{"formula": "CuGe₃As₄", "sg": "Pmn2₁, no. 31", "case": "Ga-on-As substitution (site 1 of 3), 1 in 16", "xc": "DFT (r2SCAN)", "remark": "doubtful: the k-mesh, or the interpolation on it, may be too coarse", "lattice constant a [Å]": 7.987, "lattice constant b [Å]": 6.857, "lattice constant c [Å]": 6.587}
{"formula": "Cu₄AuLa", "sg": "F-43m, no. 216", "xc": "DFT (r2SCAN)", "lattice constant a [Å]": 7.238}